Calculated properties

amorphous SiO2 with 4.1×10¹⁴ OH/cm², reaction C2F3O2* + H2O → CF3COOH + OH* at a full inhibitor layer of CF3COOH (bound by CF3COOH + OH* → C2O2F3* + H2O; 3.4 per nm²), 1.45 nm² cell / r2SCAN+rVV10 (remark: one patch of a glass that a learned potential made; the slab has a lower form) / length of the new O-Si bond in the product 1.61 Å